1. Si-Ge bond breaking by H2O in the water-solvated Si(OH)F2-GeH3 cluster model of SiGe, associative reaction in pure water with 3 more waters included explicitly: LC-ωPBE-D3(BJ)/SMD//B3LYP-D4 (remark: this method missed its lab check; ωB97M-V's barriers for Ge and SiGe are far above those from measured etch rates) effective activation Gibbs energy at 25 °C (maximum rise above the lowest preceding minimum, reactants included) 87.7 kJ mol⁻¹, log10 of the reaction rate per bond in 1/s from the Eyring equation for pure water at 25 °C -2.6
2. aqueous Hf-O scission with HF as the etching species (Hf(OH)F2-OHf(OH)3 cluster for HfO2), 1 M etchant, 3 more waters treated explicitly, bond from the metal to the incoming group forms first: r2SCAN-D4/SMD//B3LYP-D4 (remark: this method missed its lab check; the metal has fewer neighbors than in many solids, so may react far more easily than its film; the metal may hold too few waters; ωB97M-V's barriers on metals are below measured ones; forms with a further bridge, which can be much lower, were left out) effective activation Gibbs energy at 25 °C (maximum rise above the lowest preceding minimum, reactants included) 58.7 kJ mol⁻¹, log10 k (Eyring, per bond, k in s⁻¹, 25 °C, 1 M etchant) 2.5
3. Si–O bond rupture in Si(OH)3-OH on reaction with H3PO4 in aqueous medium, with 2 extra explicit water molecules and 1 M etchant, via an associative route: PBE0-D3(BJ)/SMD//B3LYP-D4 (remark: this method missed its lab check) effective activation Gibbs energy at 25 °C (maximum rise above the lowest preceding minimum, reactants included) 50.3 kJ mol⁻¹, log10 k (Eyring, per bond, k in s⁻¹, 25 °C, 1 M etchant) 4.0
4. aqueous etch step in which H2O cleaves the Ge-Ge bond of Ge(OH)3-GeH3 (cluster model of Ge) with assistance from H3PO4, microsolvated by 3 extra waters, 1 mol/L etchant, associative route, not the most favorable path found: LC-ωPBE-D3(BJ)/SMD//B3LYP-D4 (remark: this method missed its lab check; ωB97M-V's barriers for Ge and SiGe are far above those from measured etch rates) effective activation Gibbs energy at 25 °C (maximum rise above the lowest preceding minimum, reactants included) 181.1 kJ mol⁻¹
5. aqueous Y-O scission with H3PO4 as the etching species (YF2(H2O)-OY(OH)2(H2O) cluster for Y2O3), 3 additional explicit waters, etchant concentration 1 mol L⁻¹, via initial coordination of the entering ligand to the metal, not the lowest route located: ωB97M-V/C-PCM//B3LYP-D4 (remark: this method missed its lab check; the metal has fewer neighbors than in many solids, so may react far more easily than its film; the metal may hold too few waters; ωB97M-V's barriers on metals are below measured ones; forms with a further bridge, which can be much lower, were left out) effective activation Gibbs energy at 25 °C (maximum rise above the lowest preceding minimum, reactants included) 69.0 kJ mol⁻¹
6. F⁻-induced Si–Si bond scission in the silicon model cluster SiF3–SiH2OH in water, with 3 extra explicit water molecules and 1 M etchant, via an associative route: LC-ωPBE-D3(BJ)/SMD//B3LYP-D4 (remark: this method missed its lab check) effective activation Gibbs energy at 25 °C (maximum rise above the lowest preceding minimum, reactants included) 100.5 kJ mol⁻¹, log10 k (Eyring, per bond, k in s⁻¹, 25 °C, 1 M etchant) -4.8
7. aqueous Si-O scission with H3PO4 as the etching species (Si(OH)2F-OSiH3 cluster for SiO2), with 6 extra explicit water molecules and 1 M etchant, via an associative route: ωB97M-V/SMD//B3LYP-D4 (remark: this method missed its lab check) effective activation Gibbs energy at 25 °C (maximum rise above the lowest preceding minimum, reactants included) 63.0 kJ mol⁻¹, log10 k (Eyring, per bond, k in s⁻¹, 25 °C, 1 M etchant) 1.8, log k_2 (Eyring, per bond, k_2 in M⁻¹ s⁻¹, 25 °C, infinite dilution) 1.8
8. the aqueous cleavage of the Si-O bond of Si(CF3)(OH)2-OSiH3 (a cluster model of a low-k film or a silane's monolayer) by HF, 3 further explicit waters, etchant at 1 mol/L, associative path: ωB97M-V/C-PCM//B3LYP-D4 (remark: this method missed its lab check) effective activation Gibbs energy at 25 °C (maximum rise above the lowest preceding minimum, reactants included) 38.5 kJ mol⁻¹, log10 k (Eyring, per bond, k in s⁻¹, 25 °C, 1 M etchant) 6.1